Calculated properties

GGA-PBEsol run on cubic ZrSrBaGeO6 (F-43m), potassium substitutional on barium (K_Ba), substituted fraction x = 1/4 finished: substitutional energy = 4.30 eV
r2SCAN+rVV10 run on HfTiSSe3 (P3m1), Cl substituting for Se (site 3 of 3), 1 in 12 (remark: doubtful: it includes the strain energy of another functional's geometry) finished: substitutional energy = -0.88 eV
GGA-PBEsol run on VTiCN (R3m), Hf substituting for Ti, 1 in 7 finished: substitutional energy = 0.39 eV
r2SCAN+D3(BJ) run on TiSnS2Te2 (P3m1), Bi substituting for Sn, 1 in 4 finished: substitutional energy = 0.52 eV